r2SCAN meta-GGA gives Na4SrHg3F12 in Im-3, #204 an energy of formation of -2.5 eV/atom.